Calculations on the reaction Si-O + CH3OH → Si-OCH3 + H-O of one molecule with one Si-O bond in amorphous Zn₂SiO₄ network (at one 1.62 Å bond picked as typical, with the attacked Si bonded to 4 O, and the leaving O to 1 Si and 2 Zn at angles of 120° and 141° to the bond, with the molecule beside it, before it reacts) with r2SCAN+rVV10 (remark: a learned potential made the glass; other bonds change too) yield a r(Si_attacked–O_leaving) of 1.63 Å, a r(Si_attacked–O_molecule) of 2.87 Å, a separation of the migrating hydrogen from the molecule-derived oxygen of 1.04 Å and a r(leaving O···transferred H) of 1.41 Å.

With r2SCAN+rVV10, we obtain for the reaction Si-O + H2S → Si-SH + H-O of one molecule with one Si-O bond in amorphous SiOCN with 11% H (modelled as Si40O40N18C10H14) (at one 1.61 Å bond picked as typical, with the attacked Si bonded to 2 O, 1 N and 1 C, and the leaving O to 2 Si at an angle of 152° to the bond, in the product) (remark: the glass is a bond-switching model; the attacked bond doesn't fully break) a r(Si_attacked–O_leaving) of 1.76 Å, a r(Si_attacked–S_molecule) of 2.27 Å, a separation of the migrating hydrogen from the molecule-derived sulfur of 3.91 Å and a r(leaving O···transferred H) of 1.02 Å.

With r2SCAN+rVV10, we obtain for the reaction Si-O + H2S → Si-SH + H-O of one molecule with one Si-O bond in amorphous HfSiO₄ network (at one 1.62 Å bond picked as typical, with the attacked Si bonded to 4 O, and the leaving O to 2 Si at an angle of 138° to the bond, in the product) (remark: a learned potential made the glass; other bonds change too) a r(Si_attacked–O_leaving) of 3.44 Å, a r(Si_attacked–S_molecule) of 2.13 Å, a separation of the migrating hydrogen from the molecule-derived sulfur of 2.02 Å and a r(leaving O···transferred H) of 1.00 Å.

With r2SCAN+rVV10, we obtain for the reaction Si-O + H2 → Si-H + H-O of one molecule with one Si-O bond in Si₄₀O₇₀ model of amorphous SiOₓ with x = 1.75 (at one 1.61 Å bond picked as typical, with the attacked Si bonded to 4 O, and the leaving O to 2 Si at an angle of 123° to the bond, in the product) (remark: the glass is a bond-switching model) a r(Si_attacked–O_leaving) of 2.89 Å, an internuclear distance r between the target silicon and the molecule's hydrogen atom that attacks it of 1.43 Å, a H···H distance (attacking atom of the molecule to transferred atom) of 3.10 Å and a r(leaving O···transferred H) of 0.97 Å.